Simulation summary

the gas-phase ion-pair formation e⁻ + AsH2(iPr) → AsH2⁻ + iPr⁺ + e⁻ was studied in r2SCAN-D4//ωB97X-D3(BJ) (remark: not checked against measurements), where its E_th (thermochemical, 0 K) equals 8.46 eV.

Within optB88-vdW//rev-vdW-DF2, the reaction CH3C(C)C(C)CH2* + O* → CH2C(C)C(C)CH2* + OH* on the Ru(0001) surface (remark: the same calculation in rev-vdW-DF2 missed its lab check) is found to have an E_act vs. separately adsorbed reactants of 1.63 eV.

hcp Ru(10-11) under a thin melt-quenched Al2O3 layer (layer of 52 atoms per nm², mean of 2 samples, cut with its top layer 0.34 Å above the next, 105 Å² surface cell) was studied in LAK + Boltzmann transport (remark: the same calculation in r2SCAN missed its lab check; a learned potential made the layer), where its diffusivity of surface scattering, 1 - p (0 if perfectly specular) equals 0.788, its surface-scattering contribution to the resistivity–thickness product per surface, thick-film limit, averaged over current directions equals 7.09 μΩ cm nm, its one surface's contribution to (ρ − ρ_0)d in a thick film with current along [1-210] equals 7.13 μΩ cm nm and its one surface's contribution to (ρ − ρ_0)d in a thick film with current along [10-1-2] equals 7.04 μΩ cm nm.

Within r2SCAN+rVV10 with HSE06 band edges + a hydrogenic model with r2SCAN's band mass, the magnesium interstitial in rhombohedral InSe (remark: a lower state may be missing; not converged with the cell's size) is found to have a (+/0) thermodynamic transition level above the valence band edge of 1.14 eV and a (+/0) thermodynamic transition level below the conduction band edge of 0.02 eV.

gaseous Zn(NHtBu)2 (name: bis(tert-butylamido)zinc) was studied in binary-encounter-Bethe (BEB) theory on Hartree-Fock orbitals with an ωB97M-V threshold (remark: not checked against measurements), where its ionization rate constant K_iz for Maxwellian electrons at T_e = 2 eV equals 7.2e-16 m³/s, its ionization rate constant K_iz for Maxwellian electrons at T_e = 3 eV equals 5.3e-15 m³/s, its ionization rate constant K_iz for Maxwellian electrons at T_e = 5 eV equals 3.4e-14 m³/s and its ionization rate constant K_iz for Maxwellian electrons at T_e = 10 eV equals 1.8e-13 m³/s.

Zr-substituted perovskite SrTiO3 (7 Zr on Ti sites per 8 formula units) (one quasi-random cell, stress-free, space group P-1, pseudocubic axes a ≤ b ≤ c, single domain at 0 K and fixed strain) was studied in r2SCAN+rVV10 with PBEsol's Born charges and ε∞ (remark: not checked against measurements; omits the quantum motion that keeps real SrTiO3 non-polar), where its b-axis relative permittivity between −1 and +1 MV/cm equals 60.1, its induced polarization ΔP along b at E = 1 MV/cm equals 5.24 μC/cm2 and its energy-storage density W at E = 1 MV/cm (E ∥ b) equals 2.45 J/cm³.

an isolated TiO2(112) slab of 6 cation layers cleaved from bulk anatase (I41/amd) (with 4 H2O taken up on each face per 29 Å² cell) was studied in LDA on r2SCAN+rVV10 geometries (remark: the same calculation in r2SCAN+rVV10 missed its lab check), where its surface energy γ (mean of both faces, relative to the crystal and free H2O at 0 K) equals -1.60 J/m² and its ΔE_ads per H2O vs. the bare slab (exothermic if negative) equals -1.223 eV.

wurtzite GaN alloyed with La at 16.7% of the cation sites (stress-free, one quasi-random Ga40La8N48 cell, uniform polarization reversal through the layered hexagonal structure) was studied in r2SCAN+rVV10, where its average displacement of the anions with respect to the cations equals 1.278 angstrom and its path-averaged dynamical charge of the anion equals -2.98 e.